Calculations on the neutral V(S) defect (5-fold site) in triclinic Ge6S3SeTe2 (P1) (24-atom cell) with DFT-HSE06 yield a theoretical widest gap near the Fermi level of 0.434 eV and a theoretical gap between filled and empty levels of 0.434 eV.

Calculations on orthorhombic RuCoNiCu2Al5 (Amm2) with SevenNet-l3i5 (machine-learned potential) yield a shear modulus (Hill average) of 39.37 GPa, a Young's modulus (Hill average) of 109.3 GPa, a highest zone-centre vibration of the computed cell of 357.2 cm⁻¹, an energy of mixing from RuNi2Cu2Al5 and RuCo2Cu2Al5 in the Amm2 structure of -4.082 meV/atom, a Poisson's ratio (Hill average) of 0.388 and a longitudinal speed of sound in a polycrystal of 5.863 km/s.